Simulation summary

Q: What does binary-encounter-Bethe (BEB) theory on Hartree-Fock orbitals with an ωB97M-V threshold give for gaseous NiS (name: nickel monosulfide) (remark: not checked against measurements; Hartree-Fock's electronic state may differ from DFT's)?
A: The total electron-impact ionization cross section at 70 eV is 6.54 Å², the total electron-impact ionization cross section at 100 eV is 6.25 Å², the total electron-impact ionization cross section at 200 eV is 5.02 Å², the total electron-impact ionization cross section at 500 eV is 3.11 Å² and the total electron-impact ionization cross section at 1000 eV is 1.96 Å².

Task: estimate the binary-encounter-Bethe (BEB) theory on Hartree-Fock orbitals with an ωB97M-V threshold result for gaseous PH2Me (name: methylphosphine) (remark: not checked against measurements).
Answer: total electron-impact ionization cross section at 70 eV 7.37 Å², total electron-impact ionization cross section at 100 eV 6.96 Å², total electron-impact ionization cross section at 200 eV 5.27 Å², total electron-impact ionization cross section at 500 eV 2.98 Å² and total electron-impact ionization cross section at 1000 eV 1.78 Å²

Task: estimate the binary-encounter-Bethe (BEB) theory on Hartree-Fock orbitals with an ωB97M-V threshold result for gaseous CHFBrI (name: bromofluoroiodomethane) (remark: not checked against measurements).
Answer: total electron-impact ionization cross section at 70 eV 11.4 Å², total electron-impact ionization cross section at 100 eV 10.9 Å², total electron-impact ionization cross section at 200 eV 8.48 Å², total electron-impact ionization cross section at 500 eV 4.91 Å² and total electron-impact ionization cross section at 1000 eV 2.96 Å²

Q: What does binary-encounter-Bethe (BEB) theory on Hartree-Fock orbitals with an ωB97M-V threshold give for gaseous As(SiH3) (name: (silyl)arsenic) (remark: not checked against measurements)?
A: The total electron-impact ionization cross section at 70 eV is 8.69 Å², the total electron-impact ionization cross section at 100 eV is 7.91 Å², the total electron-impact ionization cross section at 200 eV is 5.70 Å², the total electron-impact ionization cross section at 500 eV is 3.10 Å² and the total electron-impact ionization cross section at 1000 eV is 1.82 Å².